r2SCAN with a full core hole gives the O atom (of those within 4 Å) whose 1s level changes most at an O vacancy (charge 0) in amorphous indium zinc oxide with an atomic In:Zn ratio of 5:1 (remark: such values missed their lab check; a learned potential made the glass; most sites may ionize in a larger cell; some sites aren't minima in HSE06; some sites include a lasting rearrangement of the glass) a 21-site average of the O K-edge NEXAFS centroid shift with respect to the same atom in the defect-free cell of -0.02 eV, an O K-edge absorption centroid shift relative to the same atom without the defect, minimum over 21 sites of -0.49 eV, an O K-edge absorption centroid shift relative to the same atom without the defect, maximum over 21 sites of 0.41 eV, an O K-edge NEXAFS centroid shift scatter (1σ, N = 21 sites) of 0.25 eV, an average shift in the center of gravity of the O K-edge absorption relative to the same atom without the defect (3 sites with 2 In and 2 Zn nearest neighbors) of 0.02 eV and an O K-edge XAS centroid shift versus the same atom in the defect-free cell, averaged over 4 sites with 3 In neighbours of 0.14 eV.